Relaxed structures from a DFT study of these cases:
- N on Si's site with added H near the interface of SiO2 on Si(001) (model 3)
- N on Si's site near the interface of SiO2 on Si(001) (model 3)

They can include metastable forms and reference structures, such as a clean host or a free molecule. Learned potentials proposed many of the starting structures, and made any amorphous part.

A periodic cell (H7NO69Si132, charge +2), relaxed in r2SCAN:
209
Lattice="10.8886 0 0 0 10.8886 0 0.5359 0.1607 30.0152" pbc="T T T"
O 2.796 8.182 0.171
O 8.315 2.683 0.255
Si 4.382 4.09 0.596
Si 1.641 7.084 0.581
Si 3.925 9.305 0.603
Si 1.276 1.263 0.687
Si 7.234 1.545 0.748
Si 7.429 7.358 0.734
Si 9.117 9.089 0.695
Si 9.437 3.764 0.796
Si 2.801 5.388 1.85
Si 5.563 8.183 1.939
Si 2.813 0.018 1.97
Si 5.644 2.745 2.05
Si 8.299 5.501 1.955
Si 0.057 8.191 1.962
Si 8.279 10.815 2.096
Si 0.042 2.6 2.163
Si 4.193 6.742 3.244
Si 4.204 1.361 3.327
Si 1.466 4.068 3.318
Si 1.43 9.546 3.324
Si 6.953 4.141 3.373
Si 9.682 6.77 3.37
Si 6.818 9.538 3.407
Si 9.608 1.254 3.489
Si 2.817 8.123 4.644
Si 2.822 2.708 4.711
Si 0.126 5.405 4.747
Si 5.522 5.441 4.723
Si 8.243 8.133 4.717
Si 8.255 2.71 4.761
Si 0.109 10.817 4.816
Si 5.5 10.899 4.78
Si 1.459 1.341 6.094
Si 6.883 1.363 6.113
Si 9.637 4.043 6.1
Si 4.175 4.07 6.077
Si 1.481 6.787 6.068
Si 6.877 6.78 6.09
Si 4.135 9.482 6.066
Si 9.597 9.473 6.115
Si 5.522 2.715 7.477
Si 10.971 2.672 7.491
Si 2.817 5.426 7.471
Si 8.239 5.391 7.454
Si 5.499 8.136 7.467
Si 10.98 8.112 7.463
Si 2.787 10.836 7.464
Si 8.243 10.865 7.482
Si 4.156 1.326 8.778
Si 1.449 4.048 8.807
Si 9.598 6.752 8.787
Si 1.419 9.488 8.837
Si 6.867 9.493 8.811
Si 9.6 1.32 8.869
Si 6.89 4.046 8.852
Si 4.149 6.785 8.865
Si 2.811 2.671 10.163
Si 5.54 5.423 10.225
Si 10.94 5.386 10.158
Si 8.238 8.109 10.159
Si 10.949 10.82 10.246
Si 5.488 10.858 10.16
Si 8.222 2.667 10.267
Si 2.757 8.142 10.257
Si 1.468 1.317 11.533
Si 4.168 4.022 11.524
Si 6.819 1.258 11.581
Si 9.609 4.072 11.573
Si 1.336 6.74 11.555
Si 6.907 6.795 11.577
Si 9.559 9.424 11.573
Si 4.144 9.553 11.565
Si 2.754 5.37 12.831
Si 5.47 2.643 12.945
Si 10.992 2.667 12.873
Si 5.54 8.208 12.901
Si 8.127 10.703 12.941
Si 8.27 5.446 12.986
Si 10.82 8.017 13.005
Si 2.788 10.887 12.992
Si 9.552 1.252 14.059
Si 4.109 6.812 14.066
Si 1.444 4.04 14.244
Si 6.901 4.001 14.211
Si 1.396 9.391 14.186
Si 4.129 1.37 14.425
Si 6.81 9.415 14.504
Si 9.452 6.768 14.591
Si 5.618 5.59 15.335
Si 10.811 10.701 15.415
Si 8.366 2.656 15.495
Si 2.84 8.133 15.543
Si 2.979 2.999 15.741
Si 11.032 5.373 15.674
H 6.627 6.609 15.773
Si 5.538 10.95 15.794
O 0.982 0.842 16.126
Si 7.989 8.071 16.245
Si 10.041 3.619 16.836
Si 4.172 4.669 16.85
Si 1.758 6.579 16.914
Si 7.276 1.249 16.986
Si 4.227 9.394 16.955
Si 9.339 9.784 17.043
O 2.284 2.613 17.218
Si 0.779 1.983 17.263
O 2.99 5.634 17.439
O 8.364 0.137 17.515
N 7.2 7.593 17.881
H 3.329 10.094 17.923
O 4.944 3.99 18.082
O 6.903 2.251 18.218
H 9.548 3.973 18.184
O 1.081 7.275 18.209
O 10.123 9.19 18.348
Si 5.782 8.442 18.439
O 11.208 1.199 18.585
O 7.377 4.908 18.616
Si 6.344 3.659 18.807
O 9.513 6.623 18.814
Si 7.904 6.409 19.024
Si 10.649 7.782 18.981
O 6.126 9.875 19.189
O 5.098 7.481 19.579
Si 10.976 1.252 20.183
O 5.957 3.402 20.338
O 11.085 8.116 20.499
O 4.846 0.98 20.559
O 9.388 1.224 20.553
O 7.687 6.523 20.64
Si 5.719 10.515 20.636
O 0.772 2.623 20.656
O 0.744 10.782 20.786
O 3.368 3.07 20.929
Si 4.855 2.504 21.126
Si 4.679 7.767 21.136
O 1.664 5.009 21.384
O 3.16 7.277 21.385
O 4.87 9.36 21.406
Si 10.959 9.448 21.421
O 7.078 10.931 21.382
Si 1.893 3.39 21.525
Si 8.639 0.267 21.64
O 9.37 9.712 21.612
O 5.638 6.933 22.132
Si 7.113 6.272 22.155
Si 2.439 6.122 22.267
O 7.052 4.709 22.612
O 5.346 2.618 22.666
O 0.768 9.205 22.842
O 1.68 2.833 23.023
O 8.811 0.929 23.092
O 3.581 5.297 23.074
O 7.971 7.054 23.285
O 1.487 6.767 23.393
Si 6.3 3.598 23.542
H 2.12 3.256 23.767
Si 0.788 8.087 23.998
O 7.307 2.646 24.379
Si 8.109 1.244 24.498
O 10.209 7.677 24.474
O 5.403 4.387 24.643
Si 3.981 5.142 24.621
Si 8.692 7.256 24.717
O 7.148 10.88 24.932
O 2.796 4.223 25.271
O 1.563 8.686 25.265
O 4.071 6.574 25.352
O 8.662 5.843 25.541
O 9.312 1.428 25.565
O 8.025 8.444 25.608
O 5.485 8.814 25.7
Si 6.91 9.584 25.884
H 2.943 10.675 26.017
O 0.777 2.698 26.106
Si 4.595 7.661 26.427
Si 2.252 9.471 26.486
Si 10.189 2.243 26.63
Si 2.055 3.577 26.551
O 9.4 3.622 26.988
Si 8.97 5.19 26.986
O 3.337 8.417 27.121
O 3.121 2.62 27.301
O 5.308 4.139 27.416
O 6.939 10.163 27.415
O 5.462 6.829 27.535
O 1.633 4.776 27.552
O 1.134 9.926 27.583
O 5.37 1.429 27.73
O 10.182 6.043 27.687
O 10.422 1.209 27.878
O 7.631 5.313 27.885
Si 4.567 2.807 27.98
Si 6.043 5.427 28.094
Si 6.15 0.209 28.461
Si 0.58 5.516 28.515
Si 11.042 10.757 28.555
O 9.902 9.746 29.154
O 1.379 6.707 29.274
H 7.66 7.281 29.323
O 5.096 10.177 29.297
O 7.204 0.902 29.476
O 4.394 3.091 29.579
O 10.912 4.444 29.597
H 2.329 2.352 29.696
O 5.75 5.342 29.708
O 0.934 0.292 29.916

A periodic cell (H7NO69Si132, charge +1, net moment 1 μB), relaxed in r2SCAN:
209
Lattice="10.8886 0 0 0 10.8886 0 0.5359 0.1607 30.0152" pbc="T T T"
O 8.327 2.66 0.24
O 2.822 8.144 0.16
Si 4.387 4.09 0.62
Si 1.664 7.057 0.612
Si 3.934 9.271 0.639
Si 1.292 1.226 0.708
Si 9.137 9.062 0.734
Si 7.242 1.529 0.762
Si 9.446 3.725 0.827
Si 7.455 7.332 0.761
Si 2.817 5.37 1.861
Si 5.584 8.159 1.946
Si 5.669 2.739 2.038
Si 8.332 5.471 1.959
Si 0.09 8.166 1.961
Si 2.831 10.874 1.979
Si 8.289 10.8 2.09
Si 0.048 2.558 2.171
Si 4.236 1.341 3.324
Si 1.493 4.027 3.323
Si 4.227 6.714 3.267
Si 1.457 9.515 3.349
Si 6.987 4.115 3.389
Si 9.724 6.739 3.37
Si 6.848 9.51 3.416
Si 9.629 1.211 3.514
Si 2.856 8.101 4.638
Si 2.863 2.682 4.697
Si 0.166 5.378 4.735
Si 5.564 5.413 4.719
Si 8.291 8.105 4.694
Si 8.292 2.684 4.753
Si 0.144 10.792 4.817
Si 5.537 10.88 4.766
Si 1.51 1.314 6.093
Si 6.923 1.338 6.113
Si 4.221 4.037 6.079
Si 9.683 4.016 6.097
Si 1.526 6.758 6.066
Si 6.941 6.752 6.082
Si 9.64 9.434 6.116
Si 4.181 9.461 6.064
Si 2.872 5.403 7.445
Si 8.296 5.362 7.44
Si 0.142 8.085 7.445
Si 5.578 8.124 7.426
Si 2.842 10.819 7.448
Si 0.141 2.654 7.462
Si 5.569 2.688 7.465
Si 8.291 10.835 7.452
Si 4.209 1.305 8.787
Si 9.664 1.286 8.829
Si 1.511 4.022 8.793
Si 6.953 4.006 8.848
Si 9.659 6.725 8.784
Si 4.246 6.758 8.812
Si 1.487 9.457 8.823
Si 6.917 9.486 8.81
Si 11.016 5.362 10.129
Si 8.296 8.097 10.124
Si 8.289 2.601 10.226
Si 2.872 2.662 10.155
Si 5.604 5.397 10.185
Si 2.891 8.126 10.177
Si 11.019 10.813 10.197
Si 5.547 10.855 10.165
Si 1.53 1.296 11.523
Si 4.254 3.999 11.522
Si 9.683 4.005 11.513
Si 1.525 6.699 11.453
Si 6.956 6.784 11.539
Si 9.63 9.426 11.521
Si 6.889 1.227 11.615
Si 4.212 9.538 11.574
Si 2.865 5.35 12.833
Si 11.045 8.044 12.784
Si 11.058 2.643 12.855
Si 8.325 5.389 12.856
Si 5.604 8.181 12.895
Si 5.565 2.665 12.97
Si 8.187 10.627 12.958
Si 2.859 10.898 12.989
Si 9.555 1.264 14.038
Si 9.784 6.663 14.147
Si 4.189 6.803 14.107
Si 1.571 3.974 14.235
Si 1.448 9.395 14.171
Si 6.949 4.1 14.251
Si 4.221 1.369 14.449
Si 6.881 9.298 14.572
Si 10.885 10.786 15.359
Si 8.377 2.681 15.476
Si 5.751 5.736 15.472
Si 2.871 8.147 15.53
Si 11.125 5.367 15.553
Si 3.074 2.981 15.811
Si 5.606 10.889 15.792
O 1.087 0.992 15.982
H 8.592 6.911 16.237
Si 7.197 7.419 16.329
Si 10.045 3.704 16.791
Si 4.2 4.738 16.882
Si 1.742 6.606 16.863
Si 7.259 1.291 16.965
Si 4.189 9.438 16.98
Si 0.791 2.068 17.153
O 2.309 2.608 17.32
O 2.967 5.678 17.438
Si 9.866 10.535 17.477
O 8.374 0.234 17.615
H 3.259 10.208 17.865
O 0.939 7.269 18.124
N 6.93 7.533 18.096
O 6.802 2.29 18.17
O 4.895 4.124 18.207
H 9.595 4.063 18.154
O 10.91 0.94 18.343
O 10.012 9.208 18.359
Si 5.566 8.449 18.605
O 7.372 4.871 18.765
Si 6.285 3.66 18.861
O 9.367 6.681 18.903
Si 10.553 7.776 18.956
Si 7.775 6.41 19.159
O 5.998 9.847 19.354
O 4.811 7.526 19.721
Si 10.886 1.18 20.058
O 0.801 2.558 20.231
O 5.925 3.283 20.378
O 9.343 1.209 20.539
O 11.04 8.109 20.461
O 4.725 0.911 20.714
O 0.702 10.746 20.657
O 7.55 6.55 20.763
Si 5.635 10.474 20.804
O 3.309 3.063 20.872
Si 4.772 2.466 21.168
Si 1.783 3.349 21.307
O 1.551 4.97 21.275
Si 4.512 7.755 21.3
Si 10.943 9.428 21.395
O 2.98 7.305 21.543
O 7.036 10.93 21.457
O 4.826 9.323 21.628
O 9.368 9.739 21.631
Si 8.6 0.273 21.684
O 5.457 6.826 22.223
Si 2.252 6.055 22.278
Si 6.963 6.237 22.257
O 6.97 4.657 22.646
O 5.202 2.618 22.716
O 1.368 2.687 22.719
O 0.808 9.185 22.782
O 8.786 0.977 23.107
O 3.374 5.209 23.076
O 1.212 6.655 23.354
O 7.775 7.036 23.396
H 1.725 3.024 23.547
Si 6.193 3.569 23.585
Si 0.678 8.064 23.951
O 10.038 7.847 24.338
O 7.187 2.593 24.404
Si 8.048 1.223 24.528
O 5.297 4.405 24.638
Si 3.847 5.111 24.619
Si 8.612 7.266 24.761
O 7.129 10.814 24.902
O 1.476 8.579 25.232
O 2.702 4.165 25.268
O 3.952 6.571 25.296
O 8.762 5.847 25.542
O 9.238 1.432 25.592
O 7.948 8.396 25.712
O 5.419 8.792 25.674
Si 6.839 9.559 25.912
H 2.834 10.609 25.883
O 0.724 2.647 26.112
Si 4.514 7.635 26.392
Si 2.161 9.427 26.432
Si 1.995 3.538 26.577
Si 10.136 2.224 26.671
O 9.372 3.62 27.007
Si 8.966 5.195 27.017
O 3.26 8.403 27.077
O 3.075 2.6 27.322
O 5.265 4.112 27.399
O 6.873 10.175 27.409
O 1.572 4.762 27.533
O 5.376 6.788 27.478
O 1.049 9.918 27.504
O 5.32 1.413 27.745
O 7.573 5.334 27.81
O 10.152 6.034 27.761
O 10.364 1.182 27.897
Si 4.526 2.794 28.006
Si 5.989 5.41 28.074
Si 6.115 0.211 28.497
Si 0.57 5.493 28.565
Si 11.019 10.731 28.563
O 9.905 9.716 29.175
O 1.401 6.671 29.292
H 7.694 7.256 29.345
O 5.085 10.158 29.319
O 7.195 0.907 29.469
O 4.379 3.097 29.592
O 10.931 4.391 29.614
H 2.347 2.336 29.738
O 5.73 5.336 29.681
O 0.988 0.266 29.863

A periodic cell (H7NO69Si132), relaxed in r2SCAN:
209
Lattice="10.8886 0 0 0 10.8886 0 0.5359 0.1607 30.0152" pbc="T T T"
O 8.338 2.657 0.238
O 2.833 8.14 0.155
Si 4.395 4.091 0.628
Si 1.675 7.055 0.616
Si 3.941 9.267 0.643
Si 1.299 1.221 0.71
Si 9.147 9.057 0.738
Si 7.251 1.529 0.765
Si 9.455 3.719 0.835
Si 7.467 7.327 0.763
Si 2.828 5.369 1.866
Si 5.595 8.156 1.946
Si 5.68 2.738 2.04
Si 8.344 5.467 1.962
Si 0.102 8.163 1.962
Si 2.838 10.869 1.981
Si 8.3 10.798 2.089
Si 0.059 2.553 2.176
Si 4.247 1.337 3.324
Si 1.506 4.022 3.327
Si 4.241 6.711 3.271
Si 7.002 4.11 3.391
Si 9.739 6.734 3.37
Si 1.469 9.51 3.353
Si 6.862 9.506 3.416
Si 9.642 1.205 3.517
Si 2.871 8.097 4.641
Si 2.879 2.678 4.699
Si 0.181 5.375 4.737
Si 5.58 5.409 4.721
Si 8.309 8.101 4.691
Si 8.307 2.68 4.755
Si 0.158 10.786 4.819
Si 5.551 10.876 4.765
Si 1.526 1.308 6.093
Si 6.939 1.332 6.114
Si 4.238 4.032 6.08
Si 9.7 4.012 6.097
Si 6.962 6.75 6.078
Si 1.543 6.753 6.069
Si 9.658 9.425 6.117
Si 4.199 9.457 6.066
Si 2.893 5.399 7.446
Si 8.315 5.362 7.44
Si 5.6 8.119 7.424
Si 2.859 10.815 7.448
Si 8.31 10.828 7.449
Si 0.16 2.649 7.459
Si 5.588 2.684 7.466
Si 0.162 8.08 7.451
Si 4.226 1.3 8.787
Si 9.682 1.28 8.823
Si 1.531 4.017 8.79
Si 6.973 4.005 8.844
Si 9.68 6.718 8.791
Si 4.271 6.755 8.809
Si 1.511 9.453 8.828
Si 6.937 9.48 8.811
Si 11.043 5.351 10.131
Si 8.316 8.094 10.128
Si 8.312 2.6 10.215
Si 2.892 2.658 10.154
Si 5.627 5.397 10.184
Si 2.922 8.12 10.18
Si 11.037 10.81 10.193
Si 5.568 10.851 10.163
Si 1.555 6.697 11.449
Si 1.553 1.288 11.521
Si 4.279 3.995 11.519
Si 9.699 3.997 11.511
Si 6.989 6.763 11.543
Si 9.666 9.416 11.519
Si 6.917 1.227 11.601
Si 4.25 9.526 11.584
Si 11.078 2.638 12.849
Si 2.893 5.349 12.831
Si 11.042 7.988 12.779
Si 8.406 5.419 12.862
Si 5.656 8.172 12.907
Si 8.198 10.614 12.94
Si 5.598 2.665 12.959
Si 2.881 10.886 12.984
Si 9.562 1.254 14.019
Si 4.222 6.803 14.113
Si 1.453 9.373 14.136
Si 1.547 4.015 14.232
Si 6.99 4.117 14.216
Si 9.595 6.901 14.226
Si 4.239 1.374 14.434
Si 6.964 9.261 14.588
Si 10.884 10.761 15.333
Si 8.391 2.682 15.454
Si 11.052 5.456 15.462
Si 5.799 5.739 15.473
Si 2.875 8.145 15.519
Si 3.071 2.996 15.785
Si 5.638 10.875 15.758
O 1.078 0.976 15.964
H 8.597 6.979 16.445
Si 7.199 7.444 16.399
Si 10.064 3.745 16.735
Si 1.711 6.595 16.822
Si 7.258 1.298 16.94
Si 4.205 4.747 16.857
Si 4.198 9.445 16.959
Si 0.787 2.08 17.108
O 2.311 2.599 17.295
O 2.948 5.671 17.397
Si 9.853 10.529 17.448
O 8.367 0.241 17.609
H 3.269 10.243 17.823
H 9.6 4.074 18.105
O 0.911 7.248 18.104
O 6.79 2.297 18.15
O 4.888 4.148 18.205
N 6.862 7.505 18.173
O 10.897 0.958 18.323
O 10.001 9.214 18.355
Si 5.511 8.444 18.631
O 7.372 4.857 18.817
Si 6.271 3.657 18.855
O 9.339 6.694 18.946
Si 10.538 7.775 18.94
Si 7.748 6.407 19.195
O 5.958 9.839 19.387
O 4.716 7.554 19.751
Si 10.865 1.191 20.026
O 0.771 2.571 20.236
O 5.897 3.255 20.369
O 11.045 8.121 20.443
O 9.323 1.216 20.526
O 0.684 10.764 20.646
O 4.683 0.895 20.75
O 7.535 6.548 20.806
Si 5.611 10.469 20.832
O 3.282 3.066 20.874
Si 4.742 2.459 21.166
Si 1.756 3.356 21.303
O 1.53 4.98 21.277
Si 4.475 7.764 21.335
Si 10.931 9.438 21.371
O 7.017 10.945 21.468
O 2.943 7.331 21.607
O 9.354 9.744 21.616
Si 8.587 0.279 21.669
O 4.825 9.321 21.686
O 5.416 6.806 22.236
Si 2.214 6.058 22.294
Si 6.927 6.23 22.277
O 5.168 2.62 22.718
O 1.345 2.707 22.726
O 6.95 4.647 22.659
O 0.789 9.189 22.767
O 8.782 0.976 23.101
O 3.335 5.206 23.09
O 1.16 6.645 23.366
O 7.713 7.027 23.439
H 1.723 3.049 23.542
Si 6.168 3.557 23.586
Si 0.642 8.072 23.935
O 9.994 7.879 24.31
O 7.16 2.575 24.402
Si 8.041 1.217 24.518
O 5.277 4.397 24.642
Si 3.83 5.107 24.622
Si 8.593 7.267 24.771
O 7.135 10.799 24.899
O 1.437 8.576 25.226
O 2.691 4.158 25.278
O 3.942 6.568 25.298
O 8.789 5.85 25.546
O 9.226 1.441 25.587
O 7.937 8.383 25.746
O 5.411 8.793 25.681
Si 6.834 9.555 25.919
H 2.814 10.6 25.852
O 0.716 2.64 26.123
Si 4.5 7.635 26.391
Si 2.139 9.426 26.413
Si 1.986 3.533 26.586
Si 10.123 2.222 26.673
O 9.366 3.621 27.013
Si 8.967 5.198 27.023
O 3.24 8.405 27.062
O 3.069 2.599 27.333
O 5.256 4.115 27.4
O 6.869 10.183 27.41
O 1.564 4.763 27.532
O 5.357 6.791 27.484
O 1.041 9.929 27.492
O 5.316 1.417 27.748
O 7.562 5.344 27.792
O 10.146 6.032 27.782
O 10.344 1.176 27.897
Si 4.521 2.797 28.013
Si 5.981 5.414 28.074
Si 6.114 0.217 28.502
Si 0.571 5.491 28.576
Si 11.014 10.732 28.562
O 9.91 9.708 29.174
O 1.409 6.668 29.295
H 7.709 7.251 29.346
O 5.086 10.161 29.32
O 7.198 0.913 29.466
O 4.381 3.101 29.596
O 10.944 4.381 29.62
H 2.358 2.329 29.741
O 5.736 5.335 29.681
O 0.99 0.271 29.854

A periodic cell (H7NO69Si132, charge +2), relaxed in r2SCAN:
209
Lattice="10.8886 0 0 0 10.8886 0 0.5359 0.1607 30.0152" pbc="T T T"
O 2.812 8.173 0.138
O 8.336 2.678 0.236
Si 4.39 4.074 0.616
Si 1.659 7.081 0.565
Si 3.932 9.298 0.58
Si 1.275 1.232 0.662
Si 7.253 1.543 0.731
Si 7.446 7.33 0.704
Si 9.13 9.052 0.684
Si 9.457 3.738 0.811
Si 2.816 5.387 1.833
Si 2.831 0.01 1.94
Si 8.322 5.488 1.932
Si 0.084 8.184 1.941
Si 5.583 8.174 1.891
Si 5.677 2.739 2.04
Si 8.309 10.806 2.057
Si 0.071 2.576 2.152
Si 4.226 6.74 3.206
Si 4.234 1.349 3.286
Si 1.494 4.058 3.283
Si 9.717 6.755 3.329
Si 1.46 9.539 3.294
Si 6.99 4.134 3.35
Si 6.845 9.528 3.35
Si 9.638 1.23 3.462
Si 2.861 8.124 4.601
Si 8.281 8.132 4.648
Si 2.865 2.708 4.657
Si 8.3 2.706 4.722
Si 0.166 5.401 4.7
Si 5.565 5.45 4.68
Si 5.541 10.893 4.724
Si 0.149 10.809 4.782
Si 1.511 1.342 6.032
Si 9.692 4.04 6.047
Si 4.224 4.068 6.011
Si 1.528 6.78 6.009
Si 6.937 6.79 6.03
Si 4.189 9.482 6.01
Si 6.926 1.353 6.052
Si 9.633 9.456 6.05
Si 0.151 2.68 7.424
Si 5.574 2.721 7.402
Si 2.876 5.425 7.4
Si 8.307 5.407 7.382
Si 0.137 8.108 7.387
Si 5.569 8.15 7.4
Si 2.851 10.851 7.393
Si 8.293 10.859 7.406
Si 4.213 1.345 8.711
Si 1.53 4.044 8.741
Si 6.956 4.059 8.747
Si 9.677 6.746 8.731
Si 1.475 9.492 8.725
Si 9.666 1.312 8.762
Si 4.229 6.783 8.765
Si 6.925 9.51 8.755
Si 2.888 2.687 10.12
Si 8.301 2.682 10.124
Si 5.608 5.417 10.125
Si 11.046 5.388 10.094
Si 8.307 8.114 10.075
Si 2.834 8.156 10.109
Si 11.033 10.838 10.13
Si 5.554 10.902 10.095
Si 9.709 4.023 11.443
Si 1.509 6.742 11.444
Si 9.66 9.445 11.438
Si 4.163 9.578 11.427
Si 1.535 1.313 11.457
Si 6.894 1.356 11.473
Si 4.269 4.036 11.472
Si 6.971 6.781 11.466
Si 5.546 8.216 12.705
Si 8.243 10.802 12.734
Si 11.082 2.667 12.809
Si 2.922 5.419 12.801
Si 8.36 5.378 12.803
Si 11.002 8.056 12.808
Si 5.586 2.716 12.934
Si 2.857 10.899 12.916
Si 9.617 1.272 14.001
Si 1.579 4.049 14.142
Si 4.287 6.852 14.088
Si 1.486 9.397 14.128
Si 6.859 9.512 14.128
Si 7.003 4.118 14.232
Si 9.663 6.717 14.221
Si 4.223 1.367 14.347
Si 10.774 10.602 15.33
Si 6.011 5.935 15.438
Si 7.919 7.832 15.399
Si 8.404 2.636 15.463
Si 11.12 5.357 15.535
Si 2.908 8.135 15.522
Si 3.111 3.031 15.666
Si 5.608 10.857 15.658
O 0.865 0.646 16.249
Si 10.114 3.616 16.727
Si 4.388 4.762 16.769
Si 1.815 6.535 16.848
Si 9.154 9.493 16.762
Si 7.282 1.143 16.891
Si 4.339 9.34 16.946
O 2.334 2.539 17.06
Si 0.812 1.949 17.216
O 3.108 5.634 17.332
O 8.268 10.77 17.319
H 7.559 7.641 17.718
H 3.447 10.178 17.803
O 5.081 3.99 18.002
O 9.935 8.85 18.033
H 9.634 4.033 18.06
O 6.891 2.071 18.182
O 1.023 7.08 18.158
N 7.001 7.357 18.519
O 0.358 1.35 18.634
Si 5.612 8.34 18.704
Si 6.345 3.457 18.856
O 7.46 4.637 18.927
O 9.454 6.422 18.945
Si 10.564 7.607 18.883
Si 7.898 6.15 19.37
O 5.948 9.796 19.39
O 4.675 7.502 19.735
Si 10.892 1.266 20.203
O 5.802 3.121 20.323
O 11 8.15 20.334
O 9.288 1.174 20.508
O 4.616 0.794 20.791
O 0.599 2.612 20.828
O 0.653 10.77 20.759
Si 5.609 10.416 20.854
O 3.222 2.987 20.977
O 7.798 6.285 20.972
Si 4.681 2.359 21.208
Si 4.52 7.687 21.341
Si 10.879 9.408 21.346
O 1.563 4.966 21.491
O 6.993 10.952 21.475
Si 8.575 0.241 21.644
Si 1.778 3.345 21.635
O 9.293 9.677 21.588
O 2.995 7.299 21.684
O 4.903 9.225 21.712
O 5.508 6.688 22.133
Si 2.297 6.051 22.437
Si 6.992 6.098 22.357
O 5.179 2.534 22.74
O 0.722 9.067 22.733
O 6.974 4.528 22.755
O 8.819 0.909 23.092
O 1.622 2.788 23.138
O 3.47 5.207 23.17
O 7.662 6.965 23.541
Si 6.177 3.431 23.643
O 1.302 6.638 23.563
H 2.085 3.211 23.868
Si 0.644 8.053 23.981
O 10.009 7.769 24.367
Si 8.099 1.128 24.512
O 7.164 2.446 24.454
O 5.315 4.26 24.738
Si 3.922 5.06 24.7
Si 8.6 7.191 24.827
O 7.228 10.691 24.904
O 1.39 8.699 25.244
O 2.735 4.155 25.34
O 4.057 6.51 25.384
O 9.279 1.385 25.589
O 8.77 5.753 25.57
O 5.45 8.779 25.729
O 7.973 8.291 25.847
Si 6.897 9.494 25.946
H 2.888 10.631 25.91
O 0.724 2.644 26.173
Si 4.54 7.632 26.44
Si 2.178 9.457 26.424
Si 1.998 3.521 26.618
Si 10.133 2.192 26.678
Si 8.954 5.135 27.044
O 9.35 3.562 27.071
O 3.245 8.387 27.057
O 3.07 2.574 27.372
O 5.217 4.158 27.448
O 6.916 10.174 27.426
O 1.601 4.758 27.573
O 5.385 6.836 27.59
O 1.124 9.951 27.563
O 5.365 1.452 27.724
O 10.132 5.997 27.785
O 10.351 1.165 27.927
O 7.567 5.306 27.851
Si 4.528 2.8 28.012
Si 5.99 5.43 28.111
Si 6.132 0.229 28.459
Si 0.574 5.499 28.555
Si 11.022 10.723 28.563
O 9.907 9.676 29.135
O 1.381 6.709 29.268
H 7.694 7.258 29.289
O 5.068 10.197 29.275
O 7.194 0.909 29.47
H 2.305 2.299 29.643
O 4.386 3.066 29.616
O 10.975 4.414 29.648
O 5.755 5.328 29.729
O 0.91 0.25 29.931
